Simulation summary

At the HSE06 level, interstitial Pd in cubic La2O3 in Ia-3 (remark: a lower state may be missing; the guest may have taken a host atom's site; less sure for a partly filled d or f shell; r2SCAN misplaces the host's 4f levels; the host's gap may be too narrow; this method missed its lab check) shows an E(2−/0) - E_VBM of 4.24 eV and an E_CBM - E(2−/0) of 0.70 eV.
According to LAK on r²SCAN geometries, antimony-doped rutile GeO2 (P42/mnm), 4.17% Ge-site substitution, 1.5×10²¹ cm⁻³ (periodic array of neutral dopants, at the undoped r2SCAN lattice, no spin-orbit coupling) (remark: not checked against measurements; the Fermi level is uncertain) has a Fermi level relative to the conduction band minimum of 1.243 eV.
At the rev-vdW-DF2 level, the reaction (Cp)* → cyclo[CCHCHCHCH]* + H* on Pt(111) (remark: this method missed its lab check) shows a forward activation barrier from the adsorbed reactant of 1.35 eV.
According to HSE06, the N_S–C_S center in 2H-MoS2 (2H polytype, at the measured lattice, charge -1, C3v symmetry, local vibrational mode: the 3rd highest of 4, 2-fold degenerate) has a vibrational frequency in the harmonic approximation of 660 cm^-1.